Computed values

With DFT (PBEsol), we obtain for the band of the rock of GeH3 bonded to Ge (2 modes per cell) at the reacting site after the step GeH4(g) → GeH3* + H* (at the two atoms of one dimer (bare Si and bare Ge)) on Si(001)-(2×1) surface terminated with hydrogen except at the reaction site (cell area 2.4 nm²) (remark: not checked against measurements; the product may have lower forms) an IR band intensity per simulation cell (electric field along the surface normal) of 0.9 km/mol.
With r²SCAN+rVV10, we obtain for the band of the bend of OH bonded to Si (one mode per cell) at the reacting site after the step O-H* + SiPh(OMe)3 → O-SiPh(OMe)2* + MeOH on amorphous SiO2 with 4.1 OH per nm² (1.5 nm² cell) (remark: not checked against measurements; one small patch, and a learned potential made the glass; the product may have lower forms) an IR band intensity per simulation cell (electric field along the surface normal) of 21 km/mol.